Calculated properties

compound	system	theory	remark	gas-phase electronic component of the free-energy barrier at 25 °C [kJ/mol]	continuum solvation correction ΔΔG_solv to the free-energy barrier at 25 °C [kJ/mol]	ZPE part of the Gibbs barrier (25 °C) [kJ/mol]	thermal enthalpy correction to ΔG‡ (excluding ZPE) at 25 °C [kJ/mol]	-TΔS term in the Gibbs free energy barrier at 25 °C [kJ/mol]
hydrolytic cleavage of the silicon–oxygen bond of the SiO$_2$ model compound Si(OSiH$_3$)F$_2$-OSiH$_3$ by H2O in an aqueous medium	microsolvated by 6 additional waters, in pure water, associative channel	ωB97M-V/SMD//B3LYP-D4	this method missed its lab check	-24.5	2.2	8.6	-3.9	60.9
oxidative attack of aqueous HO$_2$⁻ on the Si–Ge bond of the SiF$_3$–Ge(SiH$_3$)$_3$ cluster model of SiGe	stepwise oxidative pathway, 1 M etchant, 3 added explicit waters	ωB97M-V/SMD//B3LYP-D4	this method missed its lab check; ωB97M-V's barriers for Ge and SiGe are far above those from measured etch rates	21.0	27.6	-6.7	0.7	-2.9